Computed values

elementary step HCOOH* → COOH* + H* on CO-covered Ru(0001) with 9.8 preadsorbed CO per nm², surface cell area 1.02 nm² | RPBE//rev-vdW-DF2 | activation energy (Ea) relative to the adsorbed reactant state 1.33 eV | Ea of the reverse step, with the products adsorbed apart as the reference 1.02 eV | ΔΔE_TS (covered − clean, each vs. gas phase) 0.88 eV
copper (Cu), copper vacancy (V_Cu) diffusion, path: a nearest-neighbour hop | DFT (PBEsol) (remark: this method missed its lab check) | pressure derivative of the migration barrier, dE_m/dP 1.6 Å^3 | biaxial strain sensitivity of the activation energy for migration, (111) plane, tension positive, signed minimum over orientations -25 meV/% | maximum ∂Em/∂ε_biax over orientations, (111) plane, tensile strain positive -17 meV/% | min. dE_m/dε over orientations (uniaxial stress ∥ [100], tensile ε > 0) -60 meV/% | (∂Em/∂ε)_max over orientations, uniaxial stress along [100], tension positive 26 meV/%
amorphous InZnO_x (In/Zn = 1/5), Zn atom (neighbours O at 1.92, 1.99 and 2.06 Å; nearest metal Zn at 2.99 Å; 1.9 Å from the defect) at an O vacancy (charge +1; the missing O was bonded to 4 Zn; nearest metals Zn at 1.8 Å, Zn at 1.9 Å, Zn at 2.0 Å, Zn at 2.5 Å and Zn at 3.2 Å) | HSE06 on r²SCAN geometries (remark: a learned potential made the glass; this form is never the stable one in HSE06) | local s spin magnetization inside the PAW sphere 0.030 electrons | on-site p spin magnetisation within the PAW radius 0.036 electrons | spin-up minus spin-down d occupation in the atom's PAW sphere 0.009 electrons
gas-phase DEA reaction SiFClBrI + e⁻ → SiClBrI + F⁻ | B2GP-PLYP-D3(BJ)//ωB97X-D3(BJ) (remark: not checked against measurements) | minimum energy thermochemically required for the reaction at 0 K 2.94 eV
silicon nitride wet-etch step in which water, aided by H3PO4, cleaves the Si-N bond of the model cluster Si(NH2)2F-NHSiH3 in aqueous solution, 3 additional explicit H₂O, etchant at 1 mol L⁻¹, associative reaction path | LC-ωPBE-D3(BJ)/SMD//B3LYP-D4 (remark: this method missed its lab check) | Gibbs free energy of the third intermediate (adduct) relative to the separated reactants at 25 °C -59.9 kJ/mol | Gibbs free energy of the fourth transition state (2 H transfers) relative to the separated reactants at 25 °C -59.9 kJ/mol | relative Gibbs energy of intermediate 4 (adduct, 25 °C, separated reactants taken as zero) -70.7 kJ/mol | G_rel of the 5th TS (Si-O bond scission, T = 25 °C, referenced to separated reactants) -4.2 kJ/mol | Gibbs free energy at 25 °C of adduct intermediate Int5 referenced to the infinitely separated reactants -53.2 kJ/mol | Gibbs energy of the sixth transition state relative to the separated reactants (Si-O forms, 25 °C) -12.7 kJ/mol
N in place of O at the 180° domain wall on (010) in polar orthorhombic (Pca21) Hf0.5Zr0.5O2, with the tetragonal pattern kept and the polar layers in register, cations ordered in planes that alternate along c, charge -1, defect at (0.25, 0.25, 0.25) of the non-polar parent's cell, 4-fold O site, one defect per 53 Å² of wall | HSE06 on r²SCAN+rVV10 geometries (remark: not checked against measurements; uncorrected for its images' field, which can attract the wall) | defect binding energy at the domain wall, where positive values favour binding 0.004 eV | abs(ΔE) between the two domains 0.009 eV
O2/RhAl(110) with mixed Al/Rh termination | optB88-vdW//rev-vdW-DF2 (remark: the same calculation in rev-vdW-DF2 missed its lab check; some starts fell apart, so it may be short-lived) | E_ads (negative if bound) -1.65 eV | formation energy relative to H2O(g) and H2(g) 3.12 eV
anatase-phase TiO2(101) slab, bare at the start, after O → 2 F replacement at 1.7 O sites per nm², 1.16 nm² surface cell | r²SCAN+rVV10 (remark: from a provisional projection) | initial-state average ICOHP of the back bonds to O left unbroken, for surface Ti that gains 1 added F neighbors -3.76 eV | mean ICOHP of the intact Ti–O back bonds after modification, for surface Ti bonded to 1 added F -4.34 eV